| Crystal | Space group | Functional | Frequency of the lowest Γ-point optical mode (negative values denote imaginary frequencies) [cm^-1] |
|---|---|---|---|
| SnGe2O3 | I4/mmm, #139 | DFT (PBEsol) | -531.2 |
| KBeN | Cmce, #64 | PET-MAD-S 1.6 (machine-learned potential) | 84.34 |